Computed values

Task: estimate the r²SCAN, for the best-conducting or the mean polarisation result for orthorhombic Li6CaSn2Bi intermetallic (No. 71).
Answer: energy of the lowest plasmon for the best-conducting or the mean polarisation 1.99 eV

Q: What does r2SCAN meta-GGA give for orthorhombic strontium magnesium oxide SrMgO2 (No. 62)?
A: The lattice thermal conductivity in its best direction at 300 K by the Boltzmann equation in r2SCAN is 9.31 W/(m K).

Task: estimate the r²SCAN, harmonic result for monoclinic sodium lithium beryllium fluoride Na3LiBe2F8 (No. 15).
Answer: lowest optical phonon at Γ (negative if imaginary) by r2SCAN 53 cm⁻¹, highest phonon at Γ without the LO shift by r2SCAN 929 cm⁻¹, lowest phonon among the waves that double the cell (negative if imaginary) by r2SCAN 34 cm⁻¹, most imaginary phonon (negative, or 0 if there is none) by r2SCAN 0 cm⁻¹, top of the phonon spectrum by r2SCAN 966 cm⁻¹ and mean phonon frequency by r2SCAN 336 cm⁻¹

Task: estimate the r2SCAN meta-GGA result for cubic TiW intermetallic (No. 227).
Answer: root-mean-square Fermi velocity 4.30 10⁵ m/s, plasma frequency along a 6.49 eV, plasma frequency along b 6.49 eV and plasma frequency along c 6.49 eV